DFT results

Compound; Space group; Method; Energy of formation [eV/atom]
LiAlSn₂O₆; R3, #146; DFT (PBEsol); -2.1